{"compound": "lithium indium telluride Li5InTe3", "space_group": "Pnma, orthorhombic", "method": "HSE", "calculated band gap [eV]": 2.00}
{"compound": "GaGe2Si15Te2", "space_group": "Cmc21", "method": "HSE", "calculated band gap [eV]": 0.43}